DFT results

Calculations on the (001) surface of high-temperature clinoenstatite (MgSiO3) in C2/c (7.4 Å film) with GGA-PBEsol yield an ionization energy of 5.94 eV.

Calculations on a (110)-oriented film of InSb (thickness ≈ 12 Å, P substituted for the outermost Sb) with PBE+D3(BJ) yield an ionization energy of 4.64 eV.

With GGA-PBE, we obtain for the (110) surface of alpha-Sn in Fd-3m (9.2 Å film, hydrogen-capped) an ionization energy of 4.51 eV.

Calculations on a 2D sheet of InSe with GGA-PBEsol yield an ionization energy of 5.63 eV.

With r2SCAN meta-GGA, we obtain for the (11-20) face of BaCd2P2 in P-3m1 (8.9 Å thin film) an ionization energy of 3.98 eV.

With GGA-PBE, we obtain for the (100) face of SbVTe4 in Pmn2_1 (3.6 Å thin film) an ionization energy of 4.93 eV.

When SiO2 (amorphous) is measured, the ionisation energy is 9.4 eV. Calculations on the (001) surface of α-cristobalite SiO2 in P43212 (12.0 Å film) with PBE+D3 yield an ionization energy of 7.85 eV.

Calculations on the (11-20) face of In2AsP in P3m1 (8.4 Å thin film) with DFT-LDA yield an ionization energy of 5.36 eV.

With PBE+D3(BJ), we obtain for the (110) face of Al3PN2 in Cmc2_1 (15.1 Å thin film) an ionization energy of 5.66 eV.

Calculations on the (110) face of GeSiO4 in C222_1 (5.0 Å thin film) with vdW-DF-cx yield an ionization energy of 8.42 eV.

Calculations on the (100) surface of Mg2SnSiN4 in I-4 (9.4 Å film) with GGA-PBEsol yield an ionization energy of 5.21 eV.

With DFT-LDA, we obtain for the (11-20) face of ScAlN2 in P3m1 (6.7 Å thin film) an ionization energy of 4.71 eV.

With HSE06@PBE, we obtain for a sheet of 1T-SnSe2 in P-3m1 (4 layers) an ionization energy of 6.41 eV.

Calculations on the (100) face of Cd3F2Br4 in I4/mmm (7.9 Å thin film) with DFT-LDA yield an ionization energy of 7.10 eV.

Calculations on the (110) face of AgPAsI in Pmm2 (5.5 Å thin film) with DFT-LDA yield an ionization energy of 5.05 eV.

Calculations on a sheet of skippenite (Bi2Se2Te) in R-3m (1 layer) with DFT-LDA yield an ionization energy of 5.89 eV.